- C2F5Br(g) dissociating to CF2Br(g) and CF3(g), parent molecule: bromopentafluoroethane: ωB97M-V//ωB97X-D3(BJ) (remark: not checked against measurements) bond dissociation energy at 0 K 4.00 eV